DFT results

## B₂AsP (Pmc2₁)
DFT-HSE06 results
volume: 12.5 Å³ per atom

## Sb₂SSe₂, atomically thin sheet, bilayer, parallel stacking, Se over S
DFT (LDA) results
conduction band minimum below the vacuum level: 4.96 eV